According to PBE0-D3(BJ)//ωB97X-D3(BJ), the formation of PtHI(PF3)3 from Pt(PF3)3 and HI by gas-phase oxidative addition (remark: the same calculation in ωB97M-V missed its lab check on activation energies; a lower saddle may exist; part of the path wasn't followed, so the barrier may be higher) has an enthalpy of the singlet transition state relative to the separated reactants at 298 K of -20.4 kJ mol⁻¹.